Calculated properties

According to DFT (PBEsol), BaMgO2 [P3121] has a volume of 16.7 Å3/atom.
At the OFR2 level, NbWPd2 [Pmmm] shows a volume of 15.4 Å3/atom.
At the DFT (r2SCAN) level, VGeAs [I4mm] shows a volume of 14.7 Å3/atom.
According to r2SCAN+rVV10, Sc3BiSeTe5 [Cm] has a volume of 30.3 Å3/atom.